| Compound | Space group | Theory | Remark | Result |
|---|---|---|---|---|
| Ba8RhAu4 | R-3m | r²SCAN | - | single-crystal elastic constant C11 27.0 GPa; single-crystal elastic constant C12 12.2 GPa; single-crystal elastic constant C13 13.0 GPa; single-crystal elastic constant C33 26.6 GPa; single-crystal elastic constant C44 9.6 GPa; single-crystal elastic constant C14 -1.2 GPa |
| KAgCO3 | Pcca | r²SCAN | - | single-crystal elastic constant C44 7.5 GPa; single-crystal elastic constant C55 15.3 GPa; single-crystal elastic constant C66 16.8 GPa |
| Rh2GeSi | P2_1/m | r²SCAN | - | single-crystal elastic constant C44 101 GPa; single-crystal elastic constant C55 104 GPa; single-crystal elastic constant C66 94.0 GPa; single-crystal elastic constant C15 -7.0 GPa; single-crystal elastic constant C25 -2.1 GPa; single-crystal elastic constant C35 9.7 GPa |
| HfPt2Cu | I4/mmm | r²SCAN | - | single-crystal elastic constant C11 272 GPa; single-crystal elastic constant C12 185 GPa; single-crystal elastic constant C13 179 GPa; single-crystal elastic constant C33 320 GPa; single-crystal elastic constant C44 103 GPa; single-crystal elastic constant C66 137 GPa |
| SnGe2Se6 | C2/c | r²SCAN+rVV10 | - | single-crystal elastic constant C44 16.1 GPa; single-crystal elastic constant C55 16.5 GPa; single-crystal elastic constant C66 27.1 GPa; single-crystal elastic constant C15 9.6 GPa; single-crystal elastic constant C25 3.2 GPa; single-crystal elastic constant C35 -3.3 GPa |
| DyAuAl | Pnma | r²SCAN | - | single-crystal elastic constant C44 72.4 GPa; single-crystal elastic constant C55 41.2 GPa; single-crystal elastic constant C66 46.4 GPa |
| C15H12N4 | P-1 | r²SCAN+rVV10 | - | single-crystal elastic constant C45 -0.6 GPa; single-crystal elastic constant C46 -2.0 GPa; single-crystal elastic constant C56 1.0 GPa |
| Ca8Pt2Cu | Cm | r²SCAN | - | single-crystal elastic constant C11 55.5 GPa; single-crystal elastic constant C12 19.6 GPa; single-crystal elastic constant C13 18.5 GPa; single-crystal elastic constant C22 56.2 GPa; single-crystal elastic constant C23 20.5 GPa; single-crystal elastic constant C33 40.0 GPa |
| VRuRh | P63/mmc | r²SCAN | - | single-crystal elastic constant C11 460 GPa; single-crystal elastic constant C12 242 GPa; single-crystal elastic constant C13 155 GPa; single-crystal elastic constant C33 480 GPa; single-crystal elastic constant C44 94.0 GPa |
| SrMn(PO4)2 | C2/m | r²SCAN+U | - | single-crystal elastic constant C46 -15.9 GPa |
| MgV5O10 | P1 | r²SCAN+U | - | single-crystal elastic constant C11 174 GPa; single-crystal elastic constant C12 116 GPa; single-crystal elastic constant C13 120 GPa; single-crystal elastic constant C22 259 GPa; single-crystal elastic constant C23 111 GPa; single-crystal elastic constant C33 303 GPa |
| Sc4NiRu3 | P4/mmm | r²SCAN | - | single-crystal elastic constant C11 224 GPa; single-crystal elastic constant C12 119 GPa; single-crystal elastic constant C13 84.2 GPa; single-crystal elastic constant C33 251 GPa; single-crystal elastic constant C44 53.2 GPa; single-crystal elastic constant C66 84.6 GPa |
| SrCaCr(PO4)2 | P-1 | r²SCAN+U | - | single-crystal elastic constant C24 -0.6 GPa; single-crystal elastic constant C25 -4.8 GPa; single-crystal elastic constant C26 26.0 GPa; single-crystal elastic constant C34 3.6 GPa; single-crystal elastic constant C35 4.0 GPa; single-crystal elastic constant C36 7.2 GPa |
| Sc3ZnO | C2/m | r²SCAN | - | single-crystal elastic constant C44 74.8 GPa; single-crystal elastic constant C55 53.9 GPa; single-crystal elastic constant C66 52.3 GPa; single-crystal elastic constant C15 -16.7 GPa; single-crystal elastic constant C25 -8.5 GPa; single-crystal elastic constant C35 13.4 GPa |
| La2GdO3 | P-3m1 | r²SCAN | - | single-crystal elastic constant C11 227 GPa; single-crystal elastic constant C12 73.3 GPa; single-crystal elastic constant C13 106 GPa; single-crystal elastic constant C33 190 GPa; single-crystal elastic constant C44 90.5 GPa; single-crystal elastic constant C14 20.1 GPa |
| AuCrSe4 | P2/m | r²SCAN | - | single-crystal elastic constant C46 -10.0 GPa |
| Y3Co2Si4 | C2/m | r²SCAN | - | single-crystal elastic constant C11 168 GPa; single-crystal elastic constant C12 89.4 GPa; single-crystal elastic constant C13 52.7 GPa; single-crystal elastic constant C22 213 GPa; single-crystal elastic constant C23 35.1 GPa; single-crystal elastic constant C33 227 GPa |
| Ba2Nb3WO12 | R-3m | r²SCAN+U | - | single-crystal elastic constant C11 211 GPa; single-crystal elastic constant C12 48.6 GPa; single-crystal elastic constant C13 45.0 GPa; single-crystal elastic constant C33 174 GPa; single-crystal elastic constant C44 66.4 GPa; single-crystal elastic constant C14 5.2 GPa |
| C12H10MnN4O10 | C2/c | r²SCAN+rVV10 | - | single-crystal elastic constant C46 -3.0 GPa |
| Ta5Cu | C2/m | r²SCAN | - | single-crystal elastic constant C11 258 GPa; single-crystal elastic constant C12 186 GPa; single-crystal elastic constant C13 143 GPa; single-crystal elastic constant C22 258 GPa; single-crystal elastic constant C23 154 GPa; single-crystal elastic constant C33 300 GPa |
| NiTiVS4 | Cm | r²SCAN | - | single-crystal elastic constant C46 4.5 GPa |
| K2AgBi | Cmcm | r²SCAN+rVV10 | - | single-crystal elastic constant C44 18.0 GPa; single-crystal elastic constant C55 7.7 GPa; single-crystal elastic constant C66 4.1 GPa |
| Rh2CuGe | Fm-3m | r²SCAN | - | single-crystal elastic constant C11 304 GPa; single-crystal elastic constant C12 187 GPa; single-crystal elastic constant C44 94.5 GPa |
| TaNb10 | C2/m | r²SCAN | - | single-crystal elastic constant C11 251 GPa; single-crystal elastic constant C12 138 GPa; single-crystal elastic constant C13 146 GPa; single-crystal elastic constant C22 254 GPa; single-crystal elastic constant C23 135 GPa; single-crystal elastic constant C33 251 GPa |
| V2Rh3 | Immm | r²SCAN | - | single-crystal elastic constant C44 125 GPa; single-crystal elastic constant C55 51.1 GPa; single-crystal elastic constant C66 129 GPa |
| BaAlTaO5 | C2/c | r²SCAN | elastically unstable | single-crystal elastic constant C11 213 GPa; single-crystal elastic constant C12 72.0 GPa; single-crystal elastic constant C13 91.1 GPa; single-crystal elastic constant C22 289 GPa; single-crystal elastic constant C23 93.5 GPa; single-crystal elastic constant C33 250 GPa |
| MgAl5 | P1 | r²SCAN | - | single-crystal elastic constant C45 -0.2 GPa; single-crystal elastic constant C46 1.0 GPa; single-crystal elastic constant C56 7.2 GPa |
| Mg2NiO3 | Immm | r²SCAN+U | - | single-crystal elastic constant C44 130 GPa; single-crystal elastic constant C55 115 GPa; single-crystal elastic constant C66 133 GPa |
| BaCuNiF7 | C2 | r²SCAN+U | - | single-crystal elastic constant C44 46.4 GPa; single-crystal elastic constant C55 34.2 GPa; single-crystal elastic constant C66 29.9 GPa; single-crystal elastic constant C15 0.7 GPa; single-crystal elastic constant C25 -1.1 GPa; single-crystal elastic constant C35 4.5 GPa |
| Ca6Sn2O | Fm-3m | r²SCAN | - | single-crystal elastic constant C11 88.1 GPa; single-crystal elastic constant C12 21.7 GPa; single-crystal elastic constant C44 43.8 GPa |
| Hf2Te3 | R-3 | r²SCAN+rVV10 | - | single-crystal elastic constant C15 6.5 GPa |
| C4H13N3NiO6V2 | P-1 | r²SCAN+rVV10 | - | single-crystal elastic constant C24 1.9 GPa; single-crystal elastic constant C25 1.6 GPa; single-crystal elastic constant C26 10.5 GPa; single-crystal elastic constant C34 -2.3 GPa; single-crystal elastic constant C35 -0.6 GPa; single-crystal elastic constant C36 1.6 GPa |